Calculated properties

## SiO2 [Cc], +3% shear strain between [010] and [001]
PBEsol results
E(ε) − E(0): 1.013 meV atom⁻¹
shear stress: 0.729 GPa

## CaMgPd2Si2 [P-3m1], +0.5% uniaxial strain along [11-20]
PET-OMAD-S (machine-learned potential) results
E(ε) − E(0): 0.232 meV atom⁻¹
stress along the uniaxial loading direction (positive for tension): 0.885 GPa

## CS₂ [#205], +1.6% biaxial strain in the (001) plane, other dimensions held
r2SCAN+D3(BJ) results
E(ε) − E(0): 0.338 meV atom⁻¹
average in-plane stress (σxx + σyy)/2 (tensile > 0): 0.226 GPa

## hexagonal CdS, +2% biaxial strain in the (10-10) plane, other dimensions held
Stillinger-Weber (force field) results
E(ε) − E(0): 9.076 meV atom⁻¹
average in-plane stress (σxx + σyy)/2 (tensile > 0): 2.797 GPa

## BaCu₂O₃ [#65], +1% biaxial strain in the (001) plane
SevenNet-0 (machine-learned potential) results
E(ε) − E(0): 2.855 meV atom⁻¹
average in-plane stress (σxx + σyy)/2 (tensile > 0): 2.907 GPa

## RbYbSe₂ [#166], +0.5% biaxial strain in the (0001) plane
r²SCAN results
remark: 4f levels left out
E(ε) − E(0): 0.398 meV atom⁻¹
average in-plane stress (σxx + σyy)/2 (tensile > 0): 0.436 GPa

## RuIn₃ [#136], -1.6% uniaxial strain along [100]
r²SCAN results
E(ε) − E(0): 2.260 meV atom⁻¹
stress along the uniaxial loading direction (positive for tension): -1.937 GPa

## FePSe [#14], -1.5% uniaxial strain along [001]
SevenNet-0 (machine-learned potential) results
E(ε) − E(0): 1.350 meV atom⁻¹
stress along the uniaxial loading direction (positive for tension): -1.908 GPa

## C5H6N2O4 [P-1], +3% biaxial strain in the (010) plane
rVV10 results
E(ε) − E(0): 1.027 meV atom⁻¹
average in-plane stress (σxx + σyy)/2 (tensile > 0): 0.537 GPa

## Ba₃Mg₂Cu₂As₄ [#164], +2% uniaxial strain along [11-20]
r²SCAN results
E(ε) − E(0): 2.769 meV atom⁻¹
stress along the uniaxial loading direction (positive for tension): 1.750 GPa

## 4H-Ge, +3% uniaxial strain along [0001]
PBEsol results
E(ε) − E(0): 8.618 meV atom⁻¹
stress along the uniaxial loading direction (positive for tension): 4.009 GPa

## La₂YScO₆ [#14], -0.8% biaxial strain in the (001) plane
r²SCAN results
E(ε) − E(0): 1.758 meV atom⁻¹
average in-plane stress (σxx + σyy)/2 (tensile > 0): -2.245 GPa